Th2Pt2Sn (P4/mbm) by r2SCAN meta-GGA => magnetic moment per atom 0.00 μ_B/atom
ScMoN2 (P63/mmc) by r2SCAN meta-GGA => magnetic moment per atom 0.00 μ_B/atom
V2ReMn (Fm-3m) by r2SCAN meta-GGA => cell volume per atom 13.5 A^3/atom
Li4Pb2O3Cl2 (C2/m) by HSE06 hybrid DFT => cell volume per atom 17.6 A^3/atom
β-pentalithium aluminate by r2SCAN meta-GGA => ρ 2.27 g/cm3, cohesive energy of the solid 4.67 eV per atom [experimental value: Li5AlO4 (phase not stated): density 2.22 g/cm³]
Ti4SiC3 MAX phase by DFT (PBE) => ΔHf -0.84 eV per atom
rhombohedral LiNi5Si2 (R-3m, No. 166) by r2SCAN meta-GGA => ΔHf -0.43 eV per atom
tetragonal YFeN2 (P4/mmm, No. 123) by r2SCAN meta-GGA => largest local moment 2.24 Bohr magnetons, magnetization 0.00 T, absolute value of the spin polarization at EF 0.0 %, E(lowest non-FM order) − E(FM) -166.5 meV per magnetic atom